At the HSE06 hybrid DFT level, CuBr2·4H2O (space group P21/c, no. 14) shows a theoretical smallest valence-to-conduction band separation at the same k-point of 2.89 eV.
At the r2SCAN+rVV10 level, K5AsS4Cl2 (space group Amm2, no. 38) shows a theoretical smallest valence-to-conduction band separation at the same k-point of 2.46 eV.